DFT results

| Compound | Case | Theory | Remark | I_IR per cell (E ⊥ surface) [km/mol] |
|---|---|---|---|---|
| Si(100)-(2×1), with one H on each dimer atom | band of the Si-Si stretch of Si bonded to C, two O and Si (mixed with the motion of the slab's own bonds; one mode per cell) at the reacting site after the step Si-H* + Si(nPr)(OMe)3 → Si-Si(nPr)(OMe)2* + MeOH, 1.2 nm² cell | DFT (PBEsol) | not checked against measurements; the product may have lower forms | 8.1 |
| amorphous SiO2 surface with 4.1 OH groups per nm² | band of the Si-O stretch of O bonded to Hf and Si (mixed with the antisymmetric Hf-O stretch of O bonded to Hf and Si; the 3rd highest in wavenumber of 3 such; one mode per cell) at the reacting site after the step O-H* + (O)2HfCl2* → (O)3HfCl* + HCl (earlier: HfCl4 binds at O-H and loses Cl as HCl, then the grafted group loses Cl as HCl to another O-H), in-plane cell area of 1.5 nm² | r2SCAN+rVV10 | not checked against measurements; one small patch, and a learned potential made the glass; the product may have lower forms | 14 |